Calculated properties

Crystal; Symmetry; Case; Theory; Remark; Result
C1 Hf1 Ru1 W1; No. 187; neutral H at an interstitial site, supercell size: 32 atoms; vdW-DF-cx; -; mean density of states in a window of roughly ±0.4 eV centred on EF 0.514 states/eV per atom
C4 N8 Si1 Sn1; No. 215; -; LDA; -; "E_onset (α = 10 μm⁻¹) 4.589 eV; R at 589 nm 6.767 %; n(589 nm) 1.703; k (589 nm) 0.000; n(193 nm) 0.956; k (193 nm) 1.012"
Al1 Ga1 S1 Te1; No. 156; Sb dopant on a Te site, sublattice concentration 1/9; rVV10; doubtful: the moment doesn't fit the electron count, so bands are partly filled on this k-mesh; "theoretical max. energy gap near EF 0.325 eV; theoretical energy of the lowest unoccupied state relative to the highest occupied state 0.000 eV"
BeCdSSe; P3m1; (11-20) surface, 9.5 Å film; HSE06; -; electron affinity (EA) 3.2 eV
Mg1 Mn1 Sn4; No. 69; neutral missing Mn atom, supercell size: 24 atoms; HSE06; -; "mean density of states in a window of roughly ±0.4 eV centred on EF 0.428 states/eV per atom; spin polarization ratio near the Fermi energy -2.85 %; net spin magnetization integrated over the cell 3.447 μB; largest atomic spin magnetic moment 4.127 μB"
rock-salt yttrium monoselenide(001) surface; No. 225; d_slab = 11.4 Å; r2SCAN; -; "mean nearest-neighbour (NN) spacing 2.878 angstrom; slab thickness d between the centres of the outermost atoms 9.335 angstrom; minimum atomic pair distance r_min 2.833 angstrom"
Fr2MoOCl5; I4mm; -; PBEsol; -; formation energy from the elements -1.6 eV per atom
Cu6 Nb1 Te8 W1; No. 115; neutral missing Cu atom (site 2 of 3), supercell size: 32 atoms; HSEsol; doubtful: a missing or small moment may come from starting with too little spin, or none; mean density of states in a window of roughly ±0.4 eV centred on EF 0.356 states/eV per atom
Cu1 Ir1 O4; No. 109; -; MACE-MPA-0 (machine-learned potential); -; "Hill-averaged shear modulus GH 32.56 GPa; E_VRH 91.98 GPa; elastic constant C11 314.7 GPa; elastic constant C12 67.30 GPa; elastic constant C13 131.2 GPa; elastic constant C33 291.4 GPa"
Ge2 Hf1 Ni2(100) surface; No. 129; d_slab = 7.5 Å; PBEsol; -; E_vac − EF 4.4 eV
Fe3Ir; -; (100) film, about 8 Å thick ({0001} on the underlying hexagonal axes), with Ru for the outermost Fe; HSE06; -; magnetic moment 1.1 Bohr magnetons per atom
Ge1 O1 Se2 Sr1; No. 19; La dopant on a Sr site, sublattice concentration 1/8; HSE06; -; "lattice constant a 4.719 angstrom; unit cell dimension b 8.372 angstrom; unit cell dimension c 12.69 angstrom; mean separation between the doped site and its nearest neighbour (NN) 2.408 angstrom; atomic volume change ΔΩ/Ω0 -1.494 %"
Ni1 Rh1 Sc1 Zn1; No. 216; neutral Zn on the Sc site, supercell size: 32 atoms; r2SCAN; -; mean density of states in a window of roughly ±0.4 eV centred on EF 0.378 states/eV per atom
Cu6 Pt1; No. 166; neutral Pt on the Cu site (site 2 of 3), supercell size: 28 atoms; PBEsol; -; mean density of states in a window of roughly ±0.4 eV centred on EF 0.325 states/eV per atom
V2WSi6; C222; (001) surface, 6.4 Å film; r2SCAN; -; theoretical E_gap 0.0 eV
PrZnSbO; P4/nmm; (101) surface, 3.7 Å film; PBEsol; -; "mean nearest-neighbour (NN) spacing 2.374 angstrom; slab thickness d between the centres of the outermost atoms 2.813 angstrom; minimum atomic pair distance r_min 2.169 angstrom"